compound, functional, remark, result
amorphous Ta64Hf36 oxide, r2SCAN+rVV10, a learned potential made the glass; this method failed its lab check; its conductivities tend to be low, kAF (T = 600 K) 0.790 W m⁻¹ K⁻¹
"AlSiBaOxNy glass (Al:Si:Ba = 41:32:27, O:N = 81:19)", r2SCAN+rVV10, a learned potential made the glass; this method failed its lab check; its conductivities tend to be low, kAF (T = 100 K) 0.338 W m⁻¹ K⁻¹; kAF (T = 150 K) 0.476 W m⁻¹ K⁻¹; kAF (T = 200 K) 0.574 W m⁻¹ K⁻¹; kAF (T = 250 K) 0.645 W m⁻¹ K⁻¹; kAF (T = 400 K) 0.765 W m⁻¹ K⁻¹; kAF (T = 500 K) 0.806 W m⁻¹ K⁻¹
Hf0.51Zr0.29Y0.12Ti0.08O1.94 glass, r2SCAN+rVV10, a learned potential made the glass; this method failed its lab check; its conductivities tend to be low, kAF (T = 100 K) 0.416 W m⁻¹ K⁻¹; kAF (T = 150 K) 0.590 W m⁻¹ K⁻¹; kAF (T = 200 K) 0.720 W m⁻¹ K⁻¹; kAF (T = 250 K) 0.814 W m⁻¹ K⁻¹; kAF (T = 400 K) 0.963 W m⁻¹ K⁻¹; kAF (T = 500 K) 1.01 W m⁻¹ K⁻¹
amorphous Al2O3-BaO (molar ratio 65.3:34.7), r2SCAN+rVV10, a learned potential made the glass; this method failed its lab check; its conductivities tend to be low, kAF (T = 600 K) 1.05 W m⁻¹ K⁻¹
Si0.84Ba0.16O1.84 glass, r2SCAN+rVV10, a learned potential made the glass; this method failed its lab check; its conductivities tend to be low, kAF (T = 100 K) 0.378 W m⁻¹ K⁻¹; kAF (T = 150 K) 0.513 W m⁻¹ K⁻¹; kAF (T = 200 K) 0.609 W m⁻¹ K⁻¹; kAF (T = 250 K) 0.679 W m⁻¹ K⁻¹; kAF (T = 400 K) 0.807 W m⁻¹ K⁻¹; kAF (T = 500 K) 0.854 W m⁻¹ K⁻¹
Ta0.78Si0.22O2.39 glass, r2SCAN+rVV10, a learned potential made the glass; this method failed its lab check; its conductivities tend to be low, kAF (T = 100 K) 0.343 W m⁻¹ K⁻¹; kAF (T = 150 K) 0.454 W m⁻¹ K⁻¹; kAF (T = 200 K) 0.534 W m⁻¹ K⁻¹; kAF (T = 250 K) 0.594 W m⁻¹ K⁻¹; kAF (T = 400 K) 0.704 W m⁻¹ K⁻¹; kAF (T = 500 K) 0.743 W m⁻¹ K⁻¹
Hf0.82Zr0.1La0.08O1.96 glass, r2SCAN+rVV10, a learned potential made the glass; this method failed its lab check; its conductivities tend to be low, kAF (T = 100 K) 0.420 W m⁻¹ K⁻¹; kAF (T = 150 K) 0.582 W m⁻¹ K⁻¹; kAF (T = 200 K) 0.704 W m⁻¹ K⁻¹; kAF (T = 250 K) 0.793 W m⁻¹ K⁻¹; kAF (T = 400 K) 0.934 W m⁻¹ K⁻¹; kAF (T = 500 K) 0.978 W m⁻¹ K⁻¹
Hf0.76Sc0.14Ta0.1O1.98 glass, r2SCAN+rVV10, a learned potential made the glass; this method failed its lab check; its conductivities tend to be low, kAF (T = 600 K) 1.02 W m⁻¹ K⁻¹